Computed values

Ti₆CN₅ [#12]
functional: PBE
density of states within about 0.4 eV of the Fermi level: 0.393 states/eV per atom

D0a Cu₃Al
functional: PET-MAD-S 1.6 (machine-learned potential)
volume: 12.0 Å³/atom

Sc₄InAlN₆ [#8]
functional: PBE
computed widest gap near the Fermi level: 0.858 eV
computed gap between filled and empty levels: 0.858 eV

rocksalt lanthanum monoselenide (110) surface, d_slab = 8.5 Å
functional: PBE
work function: 2.50 eV